Calculated properties

crystal, space group, case, method, remark, result
Au3Zn, No. 65, -, MS-PBEl, doubtful: it includes the strain energy of another functional's geometry, formation energy -0.12 eV/atom
EuAgSF, No. 129, -, PBEsol, without LO-TO splitting, highest zone-center phonon frequency 294 cm-1
BaLi2SiTe3Se, No. 8, -, HSE06, -, formation energy -1.12 eV/atom
Na2LiAsSe4, No. 82, -, PBEsol, without LO-TO splitting, highest zone-center phonon frequency 392 cm-1
V6Ge2P, No. 189, -, vdW-DF-cx, -, density of states within about 0.2 eV of the Fermi level 1.037 states/eV per atom
MgZr3N, No. 221, -, HSE06, -, Poisson's ratio (Hill average) 0.260; longitudinal speed of sound in a polycrystal 6.528 km/s; transverse speed of sound in a polycrystal 3.717 km/s; elastic Debye temperature 467.4 K
thortveitite-type In2Ge2O7, -, -, r2SCAN, -, mean distance from the In site to its 6 nearest neighbours 2.178 Å
Au2Tl2I3Br5, No. 1, biaxially strained by -1.5% in the (001) plane, rVV10, -, "energy relative to the unstrained cell 1.378 meV/atom; mean in-plane stress, positive in tension -0.428 GPa"
Ti2RhAl3, No. 156, -, PBEsol, -, formation energy -0.32 eV/atom
TeS, No. 1, "-3% (001) biaxial strain, out-of-plane dimension fixed", optPBE-vdW, -, "energy relative to the unstrained cell 5.908 meV/atom; mean in-plane stress, positive in tension -1.090 GPa"
Cs5H3F2, C2/m, +1.2% biaxial strain in the (001) plane, r²SCAN+D4, -, "energy relative to the unstrained cell 0.758 meV/atom; mean in-plane stress, positive in tension 0.339 GPa"
NbP, No. 160, -, r2SCAN, -, "resistivity times mean free path, ρλ (in the basal plane) 10.66 10⁻¹⁶ Ω m²; resistivity times mean free path, ρλ (along c) 9.505 10⁻¹⁶ Ω m²"
CdHg5Se2Te4, No. 5, -, HSE06, doubtful: it includes the strain energy of another functional's geometry, energy of mixing from Hg3SeTe2 and Cd3SeTe2 in the I-4m2 structure 1.400 meV/atom
CaBi2S2O2, No. 8, -, r²SCAN+D4, -, mean electronic relative permittivity 5.850; long-wavelength refractive index (mean over directions) 2.419
MgGa2PbN4, I-42m, -, HSE06, -, calculated smallest direct gap 1.591 eV
ordered SnSe0.75Te0.25, No. 166, -, PBEsol, -, lattice constant a 4.269 Å; lattice constant c 41.61 Å; density 6.367 g/cm³; mean distance to the nearest neighbour 2.997 Å; shortest distance from Se to its first shell of neighbours 2.979 Å; longest distance from Se to its first shell of neighbours 2.983 Å
Pt2CoAl, No. 123, -, HSE12, -, elastic constant C13 167.8 GPa; elastic constant C33 279.5 GPa; elastic constant C44 104.3 GPa; largest spin moment on one atom 2.114 μB; Poisson's ratio (Hill average) 0.302; longitudinal speed of sound in a polycrystal 4.830 km/s
CaMn2NAs, Cmcm, -, r²SCAN50, -, largest spin moment on one atom 4.132 μB
δ′-NbN, P63/mmc, -0.8% uniaxial strain along [0001], LDA (VWN), -, density of states within about 0.2 eV of the Fermi level 0.212 states/eV per atom; mean Fermi velocity 4.604 10⁵ m/s
MgFePt2, No. 123, -, r²SCAN+rVV10, -, volume 14.5 Å³/atom
LuB6, No. 221, -, PBEsol, -, lowest optical phonon at the zone centre (negative if imaginary) 37.09 cm⁻¹
AlScIn2N4, P2/m, -, mBEEF, -, mean electron effective mass 0.17 m_e
AgAl2Se3I, Cm, on the lattice of AgAl2S3I, HSE06, -, calculated band gap 2.58 eV
TiRh2Zn, No. 225, -, HSE06, -, density of states within about 0.2 eV of the Fermi level 0.098 states/eV per atom